[DFT-PBEsol] Cs2NiAl4Si2 (I4/mmm): magnetic moment = 0.00 μB/atom
[DFT (r2SCAN)] tetragonal Zr2SnGeSbTe (P4mm): magnetic moment = 0.00 μB/atom
[r2SCAN+rVV10] MoTeSe (C2/m): magnetic moment = 0.00 μB/atom
[DFT (r2SCAN)] monoclinic FeNiSi2 (P2_1) (remark: the magnetic order is undecided): magnetic moment = 0.00 μB/atom
[HSE06+D3] chalcopyrite AgInSe2 (I-42d): magnetic moment = 0.00 μB/atom
[r2SCAN+rVV10] Cd5Zn(SH)S5Cl (Pmn21): magnetic moment = 0.00 μB/atom
[DFT (r2SCAN)] cubic Lu2W3O12 (Ia-3d): magnetic moment = 0.00 μB/atom
[DFT (r2SCAN)] trigonal AgTiIO6 (P312): magnetic moment = 0.00 μB/atom
[DFT (r2SCAN)] orthorhombic Zr2Re7N14 (Ama2): magnetic moment = 0.00 μB/atom
[r2SCAN+rVV10] Pb2LaCl2F5 (Cmcm): magnetic moment = 0.00 μB/atom
[DFT (r2SCAN)] tetragonal ordered InAs0.8P0.2 (I-4): magnetic moment = 0.00 μB/atom
[DFT (r2SCAN)] tetragonal YMnFeSi2 (I-4m2): magnetic moment = 0.00 μB/atom
[DFT (r2SCAN)] triclinic LiCuAl2Ge4N8 (P1): magnetic moment = 0.00 μB/atom
[DFT (r2SCAN)] hexagonal Bi3(TeO6)(BO3) (P6_3): magnetic moment = 0.00 μB/atom
[DFT (r2SCAN)] orthorhombic FeB2 (Cmcm): magnetic moment = 0.00 μB/atom
[DFT (r2SCAN)] tetragonal CaSiP2 (I-42d): magnetic moment = 0.00 μB/atom
[DFT (r2SCAN)] cubic Sn12Ge4Si (Fd-3m): magnetic moment = 0.00 μB/atom
[DFT (r2SCAN)] Rb3MgAu10 (Cmmm): magnetic moment = 0.00 μB/atom
[DFT (r2SCAN)] orthorhombic AlRuO4 (Cmmm): magnetic moment = 0.00 μB/atom
[r2SCAN+U] CoMnO2 (R-3m): magnetic moment = 0.00 μB/atom
[DFT-PBEsol] C14 WBe2 (P63/mmc): magnetic moment = 0.00 μB/atom
[DFT-PBEsol] tetragonal Ti5Ge3 (I4/mcm): magnetic moment = 0.00 μB/atom
[DFT (r2SCAN)] Bi2CuO4 (P4/ncc): magnetic moment = 0.00 μB/atom
[DFT (r2SCAN)] Ti9(SH)S17 (P3m1): magnetic moment = 0.00 μB/atom
[r2SCAN+rVV10] CrSn2O4(PO4)2 (P21/c): magnetic moment = 0.00 μB/atom
[r2SCAN+rVV10] orthorhombic BaPtIn (Pnma): magnetic moment = 0.00 μB/atom
[DFT (r2SCAN)] hexagonal W10Ge2C9 (P-6m2): magnetic moment = 0.00 μB/atom
[r2SCAN+rVV10] triclinic CuV3O8 (P-1): magnetic moment = 0.00 μB/atom
[DFT (r2SCAN)] hexagonal SrGd3YSi3O13 (P6_3) (remark: the magnetic order is undecided): magnetic moment = 0.00 μB/atom
[DFT-PBEsol] ZrMo3N6 (P63/mcm): magnetic moment = 0.00 μB/atom
[r2SCAN+rVV10] rhombohedral AuAsS2 (R-3): magnetic moment = 0.00 μB/atom
[DFT-PBEsol] TaNi12Ge3 (P4/mmm): magnetic moment = 0.00 μB/atom